First-principles data

Na$_{2}$Pb(CO$_{3}$)$_{2}$ [R$\bar{3}$] by r²SCAN shifted to the HSE06 gap => static refractive index n(0) 1.73, ε$_{∞}$ 3.00, refractive index at a wavelength of 589 nm 1.77, long-wavelength refractive-index anisotropy 0.143, Δn(589 nm) 0.158, Abbe coefficient 32
Cu$_{3}$VTe$_{2}$S$_{2}$ [Cmm2] by r²SCAN shifted to the HSE06 gap => static refractive index n(0) 3.04, ε$_{∞}$ 9.27, refractive index at a wavelength of 589 nm 4.49, long-wavelength refractive-index anisotropy 0.281, Δn(589 nm) 0.642, absorption threshold for vertical transitions at α = 1 μm⁻¹ 1.79 eV
(H$_{5}$O$_{2}$)$_{2}$(SeO$_{4}$) [P$\bar{4}$2$_{1}$c] by r²SCAN+rVV10 shifted to the HSE06 gap => static refractive index n(0) 1.51, ε$_{∞}$ 2.29, refractive index at a wavelength of 589 nm 1.52, long-wavelength refractive-index anisotropy 0.052, Δn(589 nm) 0.053, Abbe coefficient 66
CaMg2SbN [P4/mmm] by r²SCAN shifted to the HSE06 gap => static refractive index n(0) 3.44, ε$_{∞}$ 11.9, refractive index at a wavelength of 589 nm 3.37, long-wavelength refractive-index anisotropy 0.102, Δn(589 nm) 0.317, absorption threshold for vertical transitions at α = 1 μm⁻¹ 0.70 eV
FrPd$_{2}$S$_{3}$ [R$\bar{3}$m] by r²SCAN+rVV10 shifted to the HSE06 gap => static refractive index n(0) 2.87, ε$_{∞}$ 8.22, refractive index at a wavelength of 589 nm 4.03, long-wavelength refractive-index anisotropy 0.581, Δn(589 nm) 1.651, absorption threshold for vertical transitions at α = 1 μm⁻¹ 1.85 eV
Ba3Pb2MgO6 [P-3m1] by r²SCAN shifted to the HSE06 gap => static refractive index n(0) 2.16, ε$_{∞}$ 4.65, refractive index at a wavelength of 589 nm 2.26, long-wavelength refractive-index anisotropy 0.005, Δn(589 nm) 0.022, Abbe coefficient 14
Cs$_{2}$Ag$_{2}$PuSe$_{4}$ [C2/m] by r²SCAN+rVV10 shifted to the HSE06 gap => static refractive index n(0) 2.71, ε$_{∞}$ 7.34, refractive index at a wavelength of 589 nm 2.46, long-wavelength refractive-index anisotropy 0.563, Δn(589 nm) 0.190, absorption threshold for vertical transitions at α = 1 μm⁻¹ 1.14 eV
Ra$_{2}$UO$_{2}$(PO$_{4}$)$_{2}$ [C2/m] by r²SCAN shifted to the HSE06 gap => static refractive index n(0) 1.71, ε$_{∞}$ 2.94, refractive index at a wavelength of 589 nm 1.74, long-wavelength refractive-index anisotropy 0.072, Δn(589 nm) 0.067, Abbe coefficient 45
La$_{2}$YbSnO$_{6}$ [R$\bar{3}$] by r²SCAN shifted to the HSE06 gap => static refractive index n(0) 2.31, ε$_{∞}$ 5.35, refractive index at a wavelength of 589 nm 3.24, long-wavelength refractive-index anisotropy 0.056, Δn(589 nm) 0.377, absorption threshold for vertical transitions at α = 1 μm⁻¹ 1.55 eV
Rb$_{2}$LiBaBr$_{5}$ [Cmc2$_{1}$] by r²SCAN+rVV10 shifted to the HSE06 gap => static refractive index n(0) 1.70, ε$_{∞}$ 2.87, refractive index at a wavelength of 589 nm 1.72, long-wavelength refractive-index anisotropy 0.014, Δn(589 nm) 0.015, Abbe coefficient 37
Rb$_{2}$NaCeF$_{6}$ [I4/m] by r²SCAN+U shifted to the HSE06 gap => static refractive index n(0) 1.45, ε$_{∞}$ 2.09, refractive index at a wavelength of 589 nm 1.45, long-wavelength refractive-index anisotropy 0.002, Δn(589 nm) 0.002, Abbe coefficient 84
BiMnVO$_{5}$ [P$\bar{1}$] by r²SCAN+U shifted to the HSE06 gap => static refractive index n(0) 2.27, ε$_{∞}$ 5.16, refractive index at a wavelength of 589 nm 2.50, long-wavelength refractive-index anisotropy 0.172, Δn(589 nm) 0.376, absorption threshold for vertical transitions at α = 1 μm⁻¹ 2.29 eV
Rh2S2IBr [Cm] by r²SCAN+rVV10 shifted to the HSE06 gap => static refractive index n(0) 3.17, ε$_{∞}$ 10.1, refractive index at a wavelength of 589 nm 4.16, long-wavelength refractive-index anisotropy 0.610, Δn(589 nm) 1.093, absorption threshold for vertical transitions at α = 1 μm⁻¹ 1.78 eV
Pr$_{2}$MoB$_{2}$O$_{9}$ [P$\bar{1}$] by r²SCAN shifted to the HSE06 gap => static refractive index n(0) 1.91, ε$_{∞}$ 3.64, refractive index at a wavelength of 589 nm 1.94, long-wavelength refractive-index anisotropy 0.080, Δn(589 nm) 0.086, Abbe coefficient 38
CdAsBr [P2$_{1}$/m] by r²SCAN+rVV10 shifted to the HSE06 gap => static refractive index n(0) 2.57, ε$_{∞}$ 6.61, refractive index at a wavelength of 589 nm 2.76, long-wavelength refractive-index anisotropy 0.124, Δn(589 nm) 0.192, absorption threshold for vertical transitions at α = 1 μm⁻¹ 1.08 eV
Fe$_{2}$GaO$_{4}$ [C2/c] by r²SCAN+U shifted to the HSE06 gap => static refractive index n(0) 2.33, ε$_{∞}$ 5.45, refractive index at a wavelength of 589 nm 2.12, long-wavelength refractive-index anisotropy 0.269, Δn(589 nm) 0.263, absorption threshold for vertical transitions at α = 1 μm⁻¹ 1.15 eV